First-principles data

Task: estimate the DFT (r2SCAN) result for tetragonal LaTa2Ge2 in #139 (ε_biax = +0.75% in the (100) plane).
Answer: D(E) averaged from about 0.2 eV below to about 0.2 eV above E_F 0.299 states/eV per atom, strain energy per atom 1.035 meV per atom and ⟨σ_∥⟩ (tension positive) 1.039 GPa